Relaxed structures from a DFT study of Al substituting for Cu at the Σ5 (310)[001] symmetric tilt grain boundary in fcc Cu; one Al atom per 0.20 nm² of boundary, pulled along its normal at 0 K with the lateral lattice held, 40-site bicrystal 3.6 Å across at its narrowest with boundaries 12 Å apart

They can include metastable forms, forms that only their symmetry keeps from distorting, and reference structures, such as a clean host or a free molecule. Many lattices were held, and may come from another functional. Learned potentials proposed many of the starting structures, and made any amorphous part.

A periodic cell (2 Al and 38 Cu atoms), relaxed in r2SCAN with the lattice held, which leaves a tensile stress of 0.1 GPa along z:
40
Lattice="3.5828 0 0 0 5.6649 0 0 0 23.3143" pbc="T T T"
Cu 0.896 0.94 0.007
Al 2.687 4.731 0.008
Cu 0.898 3.159 1.171
Cu 2.689 1.427 1.585
Cu 0.898 5.396 2.125
Cu 2.69 3.723 2.739
Cu 0.898 1.977 3.317
Cu 2.69 0.301 3.859
Cu 0.899 4.264 4.412
Cu 2.69 2.558 4.998
Cu 0.899 0.851 5.564
Cu 2.69 4.822 6.11
Cu 0.898 3.115 6.675
Cu 2.69 1.408 7.26
Cu 0.898 5.371 7.814
Cu 2.689 3.695 8.356
Cu 0.897 1.948 8.934
Cu 2.688 0.274 9.547
Cu 0.896 4.243 10.087
Cu 2.688 2.51 10.502
Al 0.895 0.936 11.665
Cu 2.686 4.726 11.665
Cu 2.684 2.508 12.827
Cu 0.893 4.24 13.242
Cu 2.684 0.27 13.782
Cu 0.893 1.944 14.395
Cu 2.684 3.69 14.973
Cu 0.892 5.365 15.515
Cu 2.684 1.402 16.068
Cu 0.892 3.109 16.654
Cu 2.684 4.816 17.22
Cu 0.892 0.844 17.765
Cu 2.684 2.551 18.331
Cu 0.893 4.258 18.916
Cu 2.684 0.295 19.47
Cu 0.893 1.971 20.012
Cu 2.685 3.718 20.59
Cu 0.894 5.392 21.203
Cu 2.686 1.423 21.743
Cu 0.894 3.157 22.159

A periodic cell (2 Al and 38 Cu atoms), relaxed in r2SCAN with the lattice held, which leaves a tensile stress of 5.2 GPa along z:
40
Lattice="3.5828 0 0 0 5.6649 0 0 0 24.0137" pbc="T T T"
Cu 0.895 0.89 0.007
Al 2.686 4.684 0.011
Cu 0.89 3.113 1.198
Cu 2.683 1.375 1.651
Cu 0.89 5.356 2.195
Cu 2.681 3.681 2.831
Cu 0.89 1.951 3.414
Cu 2.681 0.272 3.981
Cu 0.889 4.244 4.547
Cu 2.681 2.543 5.15
Cu 0.89 0.844 5.727
Cu 2.681 4.818 6.295
Cu 0.89 3.12 6.872
Cu 2.682 1.417 7.476
Cu 0.89 5.39 8.04
Cu 2.682 3.712 8.609
Cu 0.891 1.981 9.192
Cu 2.682 0.304 9.826
Cu 0.893 4.286 10.371
Cu 2.684 2.547 10.824
Al 0.897 0.978 12.014
Cu 2.687 4.771 12.015
Cu 2.692 2.547 13.204
Cu 0.899 4.285 13.658
Cu 2.693 0.304 14.202
Cu 0.901 1.981 14.838
Cu 2.692 3.71 15.421
Cu 0.902 5.39 15.988
Cu 2.693 1.417 16.555
Cu 0.902 3.12 17.157
Cu 2.693 4.818 17.733
Cu 0.902 0.844 18.303
Cu 2.693 2.543 18.881
Cu 0.902 4.245 19.482
Cu 2.693 0.273 20.048
Cu 0.901 1.951 20.616
Cu 2.692 3.681 21.199
Cu 0.901 5.358 21.833
Cu 2.69 1.377 22.378
Cu 0.9 3.116 22.832

A periodic cell (2 Al and 38 Cu atoms), relaxed in r2SCAN with the lattice held, which leaves a tensile stress of 9.8 GPa along z:
40
Lattice="3.5828 0 0 0 5.6649 0 0 0 24.7131" pbc="T T T"
Cu 0.899 0.863 0.005
Al 2.69 4.656 0.006
Cu 0.898 3.092 1.223
Cu 2.689 1.347 1.713
Cu 0.897 5.338 2.267
Cu 2.689 3.658 2.924
Cu 0.897 1.941 3.509
Cu 2.688 0.261 4.103
Cu 0.897 4.239 4.681
Cu 2.689 2.541 5.3
Cu 0.897 0.848 5.888
Cu 2.688 4.824 6.478
Cu 0.897 3.132 7.067
Cu 2.688 1.434 7.685
Cu 0.897 5.412 8.264
Cu 2.688 3.732 8.858
Cu 0.897 2.015 9.443
Cu 2.688 0.335 10.1
Cu 0.897 4.327 10.653
Cu 2.688 2.582 11.143
Al 0.898 1.017 12.356
Cu 2.69 4.81 12.364
Cu 2.691 2.579 13.581
Cu 0.899 4.324 14.071
Cu 2.691 0.334 14.626
Cu 0.9 2.015 15.282
Cu 2.691 3.731 15.866
Cu 0.9 5.411 16.461
Cu 2.691 1.434 17.039
Cu 0.9 3.132 17.657
Cu 2.692 4.824 18.246
Cu 0.9 0.849 18.837
Cu 2.692 2.541 19.425
Cu 0.9 4.239 20.043
Cu 2.692 0.262 20.621
Cu 0.9 1.942 21.215
Cu 2.692 3.659 21.8
Cu 0.9 5.339 22.456
Cu 2.691 1.348 23.009
Cu 0.9 3.092 23.5

A periodic cell (2 Al and 38 Cu atoms), relaxed in r2SCAN with the lattice held, which leaves a tensile stress of 13.6 GPa along z:
40
Lattice="3.5828 0 0 0 5.6649 0 0 0 25.4126" pbc="T T T"
Cu 0.9 0.844 0.004
Al 2.691 4.638 0
Cu 0.896 3.081 1.251
Cu 2.688 1.329 1.775
Cu 0.896 5.326 2.346
Cu 2.686 3.64 3.019
Cu 0.894 1.933 3.604
Cu 2.685 0.253 4.225
Cu 0.894 4.232 4.816
Cu 2.685 2.538 5.448
Cu 0.893 0.85 6.049
Cu 2.684 4.826 6.66
Cu 0.893 3.137 7.262
Cu 2.685 1.443 7.894
Cu 0.894 5.423 8.485
Cu 2.687 3.741 9.106
Cu 0.895 2.035 9.691
Cu 2.687 0.349 10.366
Cu 0.896 4.347 10.935
Cu 2.688 2.595 11.46
Al 0.9 1.035 12.708
Cu 2.692 4.829 12.709
Cu 2.695 2.594 13.957
Cu 0.903 4.346 14.482
Cu 2.696 0.348 15.052
Cu 0.905 2.034 15.726
Cu 2.697 3.741 16.311
Cu 0.906 5.422 16.932
Cu 2.697 1.442 17.524
Cu 0.906 3.136 18.155
Cu 2.697 4.825 18.757
Cu 0.906 0.848 19.368
Cu 2.697 2.537 19.97
Cu 0.906 4.23 20.602
Cu 2.698 0.252 21.193
Cu 0.905 1.932 21.813
Cu 2.696 3.639 22.399
Cu 0.905 5.325 23.074
Cu 2.695 1.327 23.642
Cu 0.904 3.078 24.166

A periodic cell (2 Al and 38 Cu atoms), relaxed in r2SCAN with the lattice held, which leaves a tensile stress of 15.9 GPa along z:
40
Lattice="3.5828 0 0 0 5.6649 0 0 0 26.112" pbc="T T T"
Al 2.693 4.546 0.374
Cu 0.903 2.901 1.311
Cu 2.695 1.183 1.828
Cu 0.904 5.197 2.42
Cu 2.695 3.508 3.105
Cu 0.904 1.805 3.713
Cu 2.696 0.127 4.345
Cu 0.904 4.108 4.945
Cu 2.696 2.422 5.588
Cu 0.905 0.734 6.201
Cu 2.697 4.712 6.827
Cu 0.906 3.033 7.44
Cu 2.697 1.346 8.075
Cu 0.906 5.32 8.68
Cu 2.698 3.633 9.347
Cu 0.906 1.95 9.914
Cu 2.698 0.261 10.535
Cu 0.906 4.245 11.177
Cu 2.698 2.479 11.816
Cu 2.697 4.91 12.969
Al 0.903 1.121 13.425
Cu 2.695 2.765 14.368
Cu 0.903 4.484 14.885
Cu 2.695 0.471 15.477
Cu 0.903 2.161 16.163
Cu 2.694 3.864 16.77
Cu 0.901 5.543 17.4
Cu 2.693 1.561 18.001
Cu 0.9 3.249 18.644
Cu 2.692 4.938 19.256
Cu 0.9 0.96 19.882
Cu 2.692 2.64 20.494
Cu 0.9 4.327 21.129
Cu 2.692 0.354 21.734
Cu 0.9 2.041 22.402
Cu 2.692 3.725 22.968
Cu 0.9 5.413 23.587
Cu 2.692 1.431 24.228
Cu 0.901 3.195 24.872
Cu 0.902 0.757 26.02

A periodic cell (2 Al and 38 Cu atoms), relaxed in r2SCAN with the lattice held, which leaves a tensile stress of 17.7 GPa along z:
40
Lattice="3.5828 0 0 0 5.6649 0 0 0 26.8114" pbc="T T T"
Al 2.689 4.511 0.521
Cu 0.893 2.835 1.359
Cu 2.683 1.127 1.904
Cu 0.89 5.141 2.534
Cu 2.68 3.448 3.2
Cu 0.887 1.751 3.82
Cu 2.677 0.067 4.47
Cu 0.885 4.044 5.084
Cu 2.676 2.357 5.733
Cu 0.884 0.667 6.357
Cu 2.674 4.642 6.994
Cu 0.883 2.961 7.62
Cu 2.674 1.274 8.265
Cu 0.884 5.244 8.879
Cu 2.677 3.551 9.572
Cu 0.886 1.875 10.141
Cu 2.678 0.181 10.747
Cu 0.891 4.156 11.421
Cu 2.686 2.391 12.16
Cu 2.696 4.946 13.271
Al 0.91 1.16 13.927
Cu 2.705 2.835 14.765
Cu 0.914 4.544 15.309
Cu 2.707 0.53 15.939
Cu 0.916 2.223 16.604
Cu 2.709 3.921 17.225
Cu 0.918 5.604 17.874
Cu 2.711 1.628 18.488
Cu 0.92 3.315 19.138
Cu 2.712 5.004 19.761
Cu 0.921 1.029 20.398
Cu 2.713 2.71 21.024
Cu 0.921 4.397 21.668
Cu 2.713 0.427 22.282
Cu 0.921 2.119 22.974
Cu 2.712 3.796 23.544
Cu 0.921 5.489 24.15
Cu 2.709 1.514 24.824
Cu 0.917 3.279 25.564
Cu 0.906 0.725 26.675

A periodic cell (2 Al and 38 Cu atoms), relaxed in r2SCAN with the lattice held, which leaves a tensile stress of 19.2 GPa along z:
40
Lattice="3.5828 0 0 0 5.6649 0 0 0 27.5109" pbc="T T T"
Al 2.705 4.495 0.633
Cu 0.915 2.794 1.425
Cu 2.706 1.091 2.004
Cu 0.916 5.102 2.662
Cu 2.707 3.41 3.305
Cu 0.916 1.72 3.941
Cu 2.708 0.035 4.603
Cu 0.917 4.009 5.227
Cu 2.708 2.324 5.885
Cu 0.916 0.634 6.52
Cu 2.708 4.609 7.165
Cu 0.916 2.927 7.8
Cu 2.709 1.239 8.456
Cu 0.917 5.206 9.082
Cu 2.708 3.514 9.786
Cu 0.916 1.834 10.357
Cu 2.707 0.137 10.975
Cu 0.916 4.096 11.657
Cu 2.705 2.338 12.514
Cu 2.697 4.954 13.588
Al 0.895 1.17 14.391
Cu 2.682 2.871 15.18
Cu 0.889 4.575 15.76
Cu 2.68 0.564 16.418
Cu 0.888 2.256 17.06
Cu 2.679 3.946 17.697
Cu 0.888 5.631 18.359
Cu 2.679 1.656 18.983
Cu 0.888 3.342 19.641
Cu 2.68 5.032 20.276
Cu 0.889 1.056 20.921
Cu 2.681 2.738 21.556
Cu 0.891 4.426 22.212
Cu 2.684 0.459 22.838
Cu 0.894 2.151 23.541
Cu 2.686 3.83 24.114
Cu 0.896 5.527 24.731
Cu 2.69 1.568 25.413
Cu 0.904 3.327 26.269
Cu 0.91 0.711 27.344

A periodic cell (2 Al and 38 Cu atoms), relaxed in r2SCAN with the lattice held, which leaves a tensile stress of 19.8 GPa along z:
40
Lattice="3.5828 0 0 0 5.6649 0 0 0 27.8606" pbc="T T T"
Al 2.681 4.488 0.68
Cu 0.888 2.77 1.455
Cu 2.678 1.069 2.065
Cu 0.887 5.076 2.725
Cu 2.678 3.385 3.355
Cu 0.887 1.698 4.002
Cu 2.679 0.011 4.669
Cu 0.888 3.984 5.297
Cu 2.681 2.298 5.959
Cu 0.89 0.607 6.595
Cu 2.683 4.581 7.244
Cu 0.893 2.898 7.885
Cu 2.686 1.207 8.543
Cu 0.896 5.174 9.175
Cu 2.69 3.481 9.874
Cu 0.9 1.797 10.447
Cu 2.693 0.096 11.078
Cu 0.905 4.041 11.761
Cu 2.702 2.285 12.711
Cu 2.708 4.968 13.727
Al 0.918 1.178 14.616
Cu 2.712 2.896 15.389
Cu 0.922 4.596 16
Cu 2.714 0.59 16.66
Cu 0.923 2.28 17.288
Cu 2.715 3.967 17.934
Cu 0.924 5.654 18.601
Cu 2.715 1.682 19.229
Cu 0.923 3.368 19.889
Cu 2.714 5.058 20.526
Cu 0.922 1.085 21.175
Cu 2.713 2.768 21.814
Cu 0.92 4.458 22.472
Cu 2.711 0.491 23.104
Cu 0.918 2.183 23.803
Cu 2.709 3.867 24.376
Cu 0.917 5.567 25.007
Cu 2.707 1.62 25.691
Cu 0.91 3.377 26.632
Cu 0.899 0.701 27.654

A periodic cell (2 Al and 38 Cu atoms), relaxed in r2SCAN with the lattice held, which leaves a tensile stress of 19.9 GPa along z:
40
Lattice="3.5828 0 0 0 5.6649 0 0 0 28.0354" pbc="T T T"
Al 2.685 4.459 0.72
Cu 0.888 2.719 1.483
Cu 2.676 1.023 2.121
Cu 0.884 5.028 2.777
Cu 2.677 3.34 3.39
Cu 0.884 1.656 4.044
Cu 2.676 5.633 4.713
Cu 0.884 3.941 5.34
Cu 2.676 2.258 6.002
Cu 0.885 0.568 6.637
Cu 2.677 4.544 7.285
Cu 0.886 2.862 7.925
Cu 2.679 1.173 8.584
Cu 0.889 5.141 9.218
Cu 2.682 3.452 9.911
Cu 0.891 1.767 10.48
Cu 2.685 0.065 11.125
Cu 0.897 4.003 11.809
Cu 2.706 2.228 12.829
Cu 2.708 5.023 13.765
Al 0.921 1.209 14.73
Cu 2.714 2.947 15.494
Cu 0.924 4.644 16.132
Cu 2.715 0.639 16.788
Cu 0.923 2.326 17.401
Cu 2.715 4.01 18.055
Cu 0.924 0.034 18.724
Cu 2.715 1.726 19.352
Cu 0.923 3.408 20.013
Cu 2.714 5.098 20.649
Cu 0.922 1.121 21.296
Cu 2.713 2.803 21.937
Cu 0.921 4.493 22.595
Cu 2.713 0.524 23.23
Cu 0.92 2.213 23.922
Cu 2.712 3.899 24.489
Cu 0.92 5.601 25.14
Cu 2.711 1.665 25.822
Cu 0.913 3.439 26.855
Cu 0.918 0.644 27.785

A periodic cell (2 Al and 38 Cu atoms), relaxed in PBEsol with the lattice held, which leaves a compressive stress of 0.2 GPa along z:
40
Lattice="3.5692 0 0 0 5.6434 0 0 0 23.2259" pbc="T T T"
Cu 0.896 0.931 -0.001
Al 2.681 4.698 0
Cu 0.896 3.139 1.161
Cu 2.681 1.42 1.57
Cu 0.897 5.37 2.112
Cu 2.681 3.701 2.725
Cu 0.897 1.962 3.298
Cu 2.681 0.294 3.835
Cu 0.896 4.241 4.388
Cu 2.681 2.539 4.972
Cu 0.897 0.839 5.534
Cu 2.681 4.796 6.077
Cu 0.897 3.095 6.639
Cu 2.681 1.394 7.222
Cu 0.897 5.341 7.776
Cu 2.681 3.672 8.314
Cu 0.896 1.933 8.886
Cu 2.681 0.264 9.497
Cu 0.896 4.215 10.042
Cu 2.681 2.495 10.451
Al 0.897 0.939 11.614
Cu 2.682 4.706 11.611
Cu 2.681 2.499 12.774
Cu 0.896 4.218 13.183
Cu 2.681 0.267 13.725
Cu 0.896 1.936 14.338
Cu 2.681 3.675 14.911
Cu 0.896 5.344 15.447
Cu 2.68 1.396 16.001
Cu 0.896 3.098 16.584
Cu 2.68 4.799 17.147
Cu 0.896 0.841 17.69
Cu 2.68 2.542 18.252
Cu 0.896 4.243 18.835
Cu 2.68 0.296 19.39
Cu 0.896 1.965 19.926
Cu 2.68 3.704 20.499
Cu 0.896 5.373 21.111
Cu 2.68 1.423 21.655
Cu 0.896 3.142 22.064

A periodic cell (2 Al and 38 Cu atoms), relaxed in PBEsol with the lattice held, which leaves a tensile stress of 5.2 GPa along z:
40
Lattice="3.5692 0 0 0 5.6434 0 0 0 23.9227" pbc="T T T"
Cu 0.888 0.884 -0.001
Al 2.672 4.653 0.004
Cu 0.888 3.098 1.189
Cu 2.673 1.372 1.636
Cu 0.888 5.336 2.185
Cu 2.673 3.665 2.817
Cu 0.888 1.942 3.396
Cu 2.673 0.27 3.959
Cu 0.888 4.227 4.525
Cu 2.673 2.531 5.123
Cu 0.888 0.839 5.697
Cu 2.673 4.799 6.265
Cu 0.888 3.107 6.838
Cu 2.673 1.411 7.437
Cu 0.888 5.368 8.003
Cu 2.673 3.695 8.567
Cu 0.888 1.973 9.144
Cu 2.673 0.302 9.776
Cu 0.888 4.265 10.326
Cu 2.673 2.539 10.774
Al 0.888 0.987 11.964
Cu 2.673 4.756 11.961
Cu 2.672 2.542 13.151
Cu 0.888 4.267 13.598
Cu 2.673 0.304 14.146
Cu 0.888 1.975 14.779
Cu 2.672 3.698 15.357
Cu 0.888 5.37 15.921
Cu 2.672 1.413 16.486
Cu 0.888 3.109 17.085
Cu 2.672 4.801 17.659
Cu 0.888 0.842 18.226
Cu 2.672 2.533 18.8
Cu 0.888 4.229 19.398
Cu 2.672 0.273 19.964
Cu 0.888 1.945 20.528
Cu 2.672 3.667 21.106
Cu 0.888 5.339 21.737
Cu 2.672 1.375 22.287
Cu 0.888 3.101 22.735

A periodic cell (2 Al and 38 Cu atoms), relaxed in PBEsol with the lattice held, which leaves a tensile stress of 9.9 GPa along z:
40
Lattice="3.5692 0 0 0 5.6434 0 0 0 24.6194" pbc="T T T"
Cu 0.887 0.853 0.002
Al 2.672 4.62 -0.001
Cu 0.886 3.073 1.219
Cu 2.671 1.341 1.704
Cu 0.885 5.314 2.263
Cu 2.67 3.639 2.915
Cu 0.886 1.928 3.495
Cu 2.67 0.254 4.085
Cu 0.885 4.215 4.664
Cu 2.67 2.523 5.277
Cu 0.886 0.836 5.863
Cu 2.67 4.796 6.451
Cu 0.885 3.11 7.037
Cu 2.67 1.417 7.65
Cu 0.885 5.379 8.229
Cu 2.67 3.705 8.818
Cu 0.885 1.994 9.398
Cu 2.67 0.318 10.052
Cu 0.886 4.292 10.611
Cu 2.67 2.561 11.093
Al 0.887 1.013 12.308
Cu 2.671 4.781 12.312
Cu 2.672 2.561 13.529
Cu 0.888 4.293 14.013
Cu 2.673 0.321 14.572
Cu 0.889 1.996 15.225
Cu 2.673 3.706 15.805
Cu 0.889 5.38 16.394
Cu 2.673 1.419 16.973
Cu 0.888 3.111 17.587
Cu 2.673 4.797 18.172
Cu 0.889 0.836 18.76
Cu 2.674 2.524 19.346
Cu 0.889 4.215 19.96
Cu 2.673 0.254 20.538
Cu 0.888 1.928 21.127
Cu 2.673 3.638 21.708
Cu 0.889 5.313 22.361
Cu 2.673 1.34 22.92
Cu 0.888 3.072 23.402

A periodic cell (2 Al and 38 Cu atoms), relaxed in PBEsol with the lattice held, which leaves a tensile stress of 13.9 GPa along z:
40
Lattice="3.5692 0 0 0 5.6434 0 0 0 25.3162" pbc="T T T"
Cu 0.886 0.832 -0.001
Al 2.671 4.598 -0.001
Cu 0.886 3.056 1.248
Cu 2.67 1.319 1.764
Cu 0.886 5.298 2.34
Cu 2.671 3.619 3.009
Cu 0.886 1.918 3.591
Cu 2.67 0.242 4.206
Cu 0.886 4.205 4.798
Cu 2.671 2.517 5.426
Cu 0.886 0.834 6.024
Cu 2.671 4.797 6.632
Cu 0.886 3.112 7.23
Cu 2.672 1.425 7.859
Cu 0.887 5.387 8.449
Cu 2.671 3.713 9.065
Cu 0.886 2.011 9.647
Cu 2.671 0.332 10.318
Cu 0.887 4.312 10.891
Cu 2.672 2.574 11.407
Al 0.886 1.028 12.648
Cu 2.671 4.793 12.66
Cu 2.671 2.567 13.905
Cu 0.886 4.305 14.425
Cu 2.671 0.326 14.998
Cu 0.886 2.006 15.668
Cu 2.67 3.707 16.249
Cu 0.886 5.382 16.864
Cu 2.67 1.42 17.457
Cu 0.886 3.108 18.084
Cu 2.67 4.791 18.683
Cu 0.886 0.83 19.291
Cu 2.67 2.513 19.888
Cu 0.886 4.201 20.516
Cu 2.67 0.239 21.108
Cu 0.886 1.914 21.724
Cu 2.67 3.615 22.304
Cu 0.886 5.295 22.974
Cu 2.67 1.316 23.55
Cu 0.886 3.054 24.066

A periodic cell (2 Al and 38 Cu atoms), relaxed in PBEsol with the lattice held, which leaves a tensile stress of 16.9 GPa along z:
40
Lattice="3.5692 0 0 0 5.6434 0 0 0 26.013" pbc="T T T"
Al 2.674 4.592 0.001
Cu 0.888 3.053 1.278
Cu 2.674 1.309 1.826
Cu 0.889 5.292 2.419
Cu 2.673 3.607 3.104
Cu 0.889 1.912 3.686
Cu 2.673 0.236 4.326
Cu 0.889 4.198 4.933
Cu 2.674 2.512 5.575
Cu 0.889 0.831 6.187
Cu 2.674 4.794 6.813
Cu 0.889 3.112 7.424
Cu 2.673 1.427 8.066
Cu 0.889 5.388 8.672
Cu 2.673 3.712 9.313
Cu 0.889 2.017 9.896
Cu 2.673 0.333 10.581
Cu 0.889 4.315 11.173
Cu 2.674 2.571 11.723
Al 0.889 1.034 12.996
Cu 2.673 4.795 13.003
Cu 2.673 2.571 14.283
Cu 0.889 4.317 14.831
Cu 2.673 0.334 15.428
Cu 0.889 2.02 16.111
Cu 2.672 3.715 16.692
Cu 0.888 5.391 17.334
Cu 2.673 1.43 17.94
Cu 0.889 3.116 18.582
Cu 2.674 4.797 19.194
Cu 0.889 0.835 19.819
Cu 2.674 2.516 20.43
Cu 0.889 4.202 21.073
Cu 2.673 0.241 21.678
Cu 0.89 1.916 22.321
Cu 2.674 3.612 22.902
Cu 0.89 5.296 23.586
Cu 2.674 1.314 24.181
Cu 0.889 3.058 24.73
Cu 0.89 0.832 26.009

A periodic cell (2 Al and 38 Cu atoms), relaxed in PBEsol with the lattice held, which leaves a tensile stress of 18.5 GPa along z:
40
Lattice="3.5692 0 0 0 5.6434 0 0 0 26.7098" pbc="T T T"
Al 2.675 4.522 0.427
Cu 0.889 2.865 1.351
Cu 2.674 1.148 1.879
Cu 0.889 5.142 2.518
Cu 2.674 3.456 3.191
Cu 0.888 1.762 3.796
Cu 2.673 0.087 4.447
Cu 0.889 4.045 5.063
Cu 2.673 2.364 5.711
Cu 0.889 0.68 6.333
Cu 2.673 4.64 6.97
Cu 0.889 2.963 7.594
Cu 2.674 1.281 8.238
Cu 0.889 5.236 8.853
Cu 2.674 3.552 9.535
Cu 0.89 1.875 10.111
Cu 2.674 0.19 10.729
Cu 0.889 4.151 11.389
Cu 2.674 2.397 12.087
Cu 2.674 4.844 13.228
Al 0.889 1.098 13.769
Cu 2.674 2.751 14.703
Cu 0.889 4.469 15.23
Cu 2.674 0.475 15.864
Cu 0.89 2.163 16.542
Cu 2.675 3.858 17.146
Cu 0.89 5.534 17.798
Cu 2.674 1.575 18.413
Cu 0.889 3.258 19.061
Cu 2.674 4.942 19.683
Cu 0.89 0.982 20.32
Cu 2.674 2.661 20.944
Cu 0.889 4.342 21.589
Cu 2.673 0.388 22.203
Cu 0.889 2.073 22.884
Cu 2.674 3.75 23.462
Cu 0.89 5.435 24.079
Cu 2.674 1.476 24.738
Cu 0.89 3.231 25.446
Cu 0.889 0.776 26.576

A periodic cell (2 Al and 38 Cu atoms), relaxed in PBEsol with the lattice held, which leaves a tensile stress of 19.9 GPa along z:
40
Lattice="3.5692 0 0 0 5.6434 0 0 0 27.4065" pbc="T T T"
Al 2.673 4.513 0.551
Cu 0.887 2.825 1.412
Cu 2.671 1.113 1.975
Cu 0.887 5.102 2.645
Cu 2.672 3.415 3.295
Cu 0.888 1.728 3.913
Cu 2.673 0.05 4.58
Cu 0.888 4.005 5.204
Cu 2.673 2.324 5.861
Cu 0.888 0.638 6.492
Cu 2.673 4.598 7.137
Cu 0.888 2.919 7.771
Cu 2.673 1.236 8.425
Cu 0.888 5.187 9.05
Cu 2.672 3.501 9.742
Cu 0.888 1.824 10.326
Cu 2.672 0.132 10.944
Cu 0.887 4.079 11.622
Cu 2.672 2.326 12.428
Cu 2.671 4.838 13.52
Al 0.887 1.108 14.255
Cu 2.67 2.795 15.116
Cu 0.886 4.508 15.679
Cu 2.67 0.518 16.348
Cu 0.885 2.206 16.998
Cu 2.671 3.893 17.617
Cu 0.886 5.571 18.284
Cu 2.67 1.615 18.908
Cu 0.886 3.296 19.564
Cu 2.67 4.981 20.195
Cu 0.885 1.022 20.84
Cu 2.67 2.701 21.475
Cu 0.886 4.385 22.128
Cu 2.67 0.433 22.754
Cu 0.886 2.12 23.446
Cu 2.671 3.796 24.03
Cu 0.886 5.488 24.647
Cu 2.671 1.541 25.325
Cu 0.886 3.295 26.131
Cu 0.886 0.783 27.222

A periodic cell (2 Al and 38 Cu atoms), relaxed in PBEsol with the lattice held, which leaves a tensile stress of 20.8 GPa along z:
40
Lattice="3.5692 0 0 0 5.6434 0 0 0 28.1033" pbc="T T T"
Al 2.669 4.51 0.673
Cu 0.885 2.768 1.49
Cu 2.669 1.061 2.148
Cu 0.884 5.033 2.807
Cu 2.669 3.353 3.424
Cu 0.884 1.673 4.061
Cu 2.669 5.634 4.736
Cu 0.884 3.944 5.367
Cu 2.669 2.265 6.028
Cu 0.884 0.579 6.662
Cu 2.669 4.538 7.312
Cu 0.884 2.859 7.953
Cu 2.668 1.174 8.611
Cu 0.884 5.126 9.243
Cu 2.669 3.439 9.934
Cu 0.884 1.759 10.521
Cu 2.669 0.065 11.149
Cu 0.885 3.994 11.836
Cu 2.669 2.248 12.769
Cu 2.672 4.826 13.74
Al 0.884 1.108 14.717
Cu 2.67 2.848 15.537
Cu 0.884 4.556 16.188
Cu 2.669 0.583 16.85
Cu 0.885 2.264 17.469
Cu 2.67 3.944 18.105
Cu 0.885 5.627 18.78
Cu 2.67 1.673 19.411
Cu 0.885 3.352 20.071
Cu 2.67 5.038 20.705
Cu 0.886 1.079 21.355
Cu 2.67 2.759 21.996
Cu 0.885 4.443 22.654
Cu 2.671 0.491 23.286
Cu 0.886 2.178 23.975
Cu 2.67 3.858 24.563
Cu 0.886 5.553 25.193
Cu 2.67 1.626 25.88
Cu 0.885 3.371 26.821
Cu 0.885 0.792 27.782

A periodic cell (2 Al and 38 Cu atoms), relaxed in RPBE with the lattice held, which leaves a tensile stress of 0.3 GPa along z:
40
Lattice="3.6801 0 0 0 5.8187 0 0 0 23.9472" pbc="T T T"
Cu 0.92 0.943 0.002
Al 2.76 4.844 0.003
Cu 0.92 3.241 1.194
Cu 2.76 1.457 1.617
Cu 0.92 5.534 2.179
Cu 2.76 3.814 2.806
Cu 0.92 2.021 3.396
Cu 2.76 0.3 3.957
Cu 0.92 4.37 4.525
Cu 2.76 2.617 5.127
Cu 0.92 0.866 5.708
Cu 2.76 4.943 6.27
Cu 0.92 3.192 6.851
Cu 2.76 1.44 7.453
Cu 0.92 5.51 8.021
Cu 2.76 3.788 8.581
Cu 0.92 1.996 9.172
Cu 2.76 0.276 9.8
Cu 0.92 4.353 10.36
Cu 2.76 2.569 10.784
Al 0.92 0.965 11.974
Cu 2.76 4.866 11.976
Cu 2.76 2.566 13.167
Cu 0.92 4.351 13.591
Cu 2.759 0.274 14.153
Cu 0.92 1.994 14.78
Cu 2.76 3.787 15.37
Cu 0.92 5.508 15.932
Cu 2.76 1.439 16.499
Cu 0.92 3.191 17.101
Cu 2.76 4.943 17.682
Cu 0.92 0.865 18.244
Cu 2.76 2.616 18.825
Cu 0.92 4.369 19.427
Cu 2.76 0.299 19.995
Cu 0.92 2.021 20.555
Cu 2.76 3.813 21.146
Cu 0.92 5.533 21.773
Cu 2.76 1.456 22.334
Cu 0.92 3.241 22.758

A periodic cell (2 Al and 38 Cu atoms), relaxed in RPBE with the lattice held, which leaves a tensile stress of 4.2 GPa along z:
40
Lattice="3.6801 0 0 0 5.8187 0 0 0 24.6656" pbc="T T T"
Cu 0.917 0.895 0.002
Al 2.757 4.801 0.004
Cu 0.917 3.201 1.221
Cu 2.757 1.409 1.684
Cu 0.917 5.499 2.252
Cu 2.757 3.776 2.902
Cu 0.917 2.001 3.496
Cu 2.757 0.276 4.084
Cu 0.916 4.355 4.665
Cu 2.757 2.607 5.283
Cu 0.917 0.864 5.875
Cu 2.757 4.943 6.462
Cu 0.917 3.201 7.055
Cu 2.757 1.453 7.673
Cu 0.916 5.532 8.253
Cu 2.757 3.806 8.842
Cu 0.916 2.031 9.437
Cu 2.756 0.308 10.083
Cu 0.917 4.399 10.653
Cu 2.756 2.606 11.118
Al 0.918 1.012 12.339
Cu 2.758 4.919 12.334
Cu 2.76 2.612 13.554
Cu 0.919 4.403 14.017
Cu 2.759 0.313 14.585
Cu 0.919 2.036 15.234
Cu 2.759 3.811 15.829
Cu 0.919 5.537 16.417
Cu 2.759 1.457 16.997
Cu 0.919 3.205 17.616
Cu 2.759 4.948 18.208
Cu 0.919 0.869 18.795
Cu 2.759 2.611 19.387
Cu 0.919 4.359 20.005
Cu 2.759 0.28 20.586
Cu 0.919 2.006 21.175
Cu 2.759 3.78 21.769
Cu 0.919 5.504 22.416
Cu 2.758 1.413 22.986
Cu 0.919 3.206 23.45
